First-principles data

According to r²SCAN, the Ti-Co compound Ti3Co5 (space group Cmmm, No. 65) has a K_0 of 172 GPa.

At the r²SCAN level, the Hf-Ni-Be compound Hf6Ni8Be15 (space group Fm-3m, No. 225) shows a K_0 of 156 GPa.

According to r²SCAN, Al2Si2O7 (space group C2/c) has a K_0 of 146 GPa.

According to r2SCAN+rVV10, Al2SnO5 (space group Cmcm) has a K_0 of 190 GPa.

According to r²SCAN, Sc1 Se3 Si1 (space group P-31m, No. 162) has a K_0 of 22 GPa.

At the r2SCAN+rVV10 level, Ag2 O6 Te1 Ti1 (space group R3, No. 146) shows a K_0 of 117 GPa.

According to GGA-PBEsol, yttrium copper gallium oxide (YCu8Ga7O16) (space group C2/m, No. 12) has a K_0 of 158 GPa.

At the r²SCAN level, copper zinc germanide (Cu6ZnGe) (space group Pmm2, No. 25) shows a K_0 of 147 GPa.

According to r2SCAN+U, Lu16Cu15MoO48 (space group P-1) has a K_0 of 153 GPa.

According to r2SCAN+rVV10, niobium monoselenide (NbSe) (space group P63/mmc, No. 194) has a K_0 of 161 GPa.

At the GGA-PBEsol level, the Ti-Ir-Ga compound Ti6IrGa (space group Pm-3, No. 200) shows a K_0 of 148 GPa.

According to r²SCAN, niobium aluminum carbide (Nb4AlC2) (space group Cmcm, No. 63) has a K_0 of 215 GPa.

According to r2SCAN+rVV10, gallium aluminum phosphide (GaAlP2) (space group P-4m2, No. 115) has a K_0 of 91 GPa.

At the r2SCAN+rVV10 level, Bi4InTe7 (space group P-3m1) shows a K_0 of 32 GPa.

At the r²SCAN level, quadruple perovskite CaCu3Mn4O12 (space group Im-3, No. 204) shows a K_0 of 232 GPa.

According to r2SCAN+rVV10, the Dy-Rh-In compound DyRhIn (space group P-62m, No. 189) has a K_0 of 113 GPa.

At the r2SCAN+rVV10 level, lithium magnesium germanide (LiMg8Ge4) (space group Pm-3m, No. 221) shows a K_0 of 53 GPa.

According to r2SCAN+rVV10, calcium magnesium oxide (CaMgO2) (space group R-3m, No. 166) has a K_0 of 139 GPa.

In the lab, CoSi2 (Fm-3m) shows a bulk modulus of 158 GPa (298 K, 660 A film on Si(100), from fitted C11 and C12, Brillouin scattering). According to r²SCAN, fluorite-type cobalt disilicide has a K_0 of 198 GPa.

At the r2SCAN+rVV10 level, CaCoOS (space group P63mc) shows a K_0 of 81 GPa.

According to r2SCAN+rVV10, cesium barium chloride (Cs2BaCl4) (space group I-42d, No. 122) has a K_0 of 25 GPa.

At the r²SCAN level, PdIn6Sn2 (space group Amm2) shows a K_0 of 53 GPa.

According to r2SCAN+D4, Li1 O2 Sb1 (space group C2/c, No. 15) has a K_0 of 31 GPa.

According to r²SCAN, the Ti-Ni-Zn compound Ti5Ni2Zn4 (space group Pbam, No. 55) has a K_0 of 132 GPa.